formula, symmetry, case, theory, result
trigonal CrF6GeIn, "P3, no. 143", uniaxial strain ε = +0.75% along [11-20], PBEsol+DMFT, largest lasting moment of a d shell in the paramagnet 2.959 μB; largest instantaneous moment of a d shell 3.041 μB
tetragonal BCCo2In2Ni4, "I4/mmm, no. 139", -, DFT (r2SCAN), density of states within about 0.2 eV of the Fermi level 0.379 states/eV per atom; spin polarisation near the Fermi level -3.18 %; largest spin moment on one atom 1.181 μB